First-principles data

We ran r2SCAN meta-GGA on an H atom (neighbours Ga at 1.54 Å (which has 3 O); nearest O at 2.80 and 2.81 Å) at interstitial H (charge -1; as H on metal; nearest metals Ga at 1.5 Å, Ga at 3.6 Å, Ga at 3.6 Å and Zn at 3.9 Å) in reduced-density amorphous InGaZnO$_{4}$ (ρ = 4.75 g cm⁻³) (remark: such values missed their lab check, which had only other elements; a learned potential made the glass; usually not the lowest form at this charge) and found that its NQCC C_Q for ²H is 0.078 MHz and its η (EFG) is 0.01.